1. U2Ti (P6/mmm): r²SCAN calculated Eg (with SOC) 0.00 eV
2. Pt9CuAl2 (P4/mmm): r²SCAN calculated Eg (with SOC) 0.00 eV
3. LaAu3Sb2 (P-1): HSE calculated Eg (with SOC) 0.00 eV
4. CdBiSb (P-1): HSE calculated Eg (with SOC) 0.00 eV
5. NbVIr6 (P-6m2): r²SCAN calculated Eg (with SOC) 0.00 eV
6. BaSrSb4 (Pm): HSE calculated Eg (with SOC) 0.00 eV
7. RhPtSb4 (P2_1/c): r²SCAN calculated Eg (with SOC) 0.00 eV
8. MnSbO4 (Cm): r²SCAN+U calculated Eg (with SOC) 0.00 eV
9. La4Si4I3 (C2/m): HSE calculated Eg (with SOC) 0.00 eV
10. Ba2CaPd4Bi3 (P-4m2): r²SCAN+rVV10 calculated Eg (with SOC) 0.00 eV
11. VRhPt4 (Cmc2_1): r²SCAN calculated Eg (with SOC) 0.00 eV
12. iodine pentachloride (Pm): r²SCAN+rVV10 calculated Eg (with SOC) 0.00 eV